Computed values

compound, symmetry, functional, result
SiBrCl2, "C2/m, No. 12", rev-vdW-DF2, volumetric mass density 2.44 g/cm3; energy relative to competing phases 19 meV/atom
MgBe2Se3, Cmc21, DFT (r2SCAN), volumetric mass density 3.89 g/cm3; energy relative to competing phases 34 meV/atom; cohesive energy 3.90 eV atom⁻¹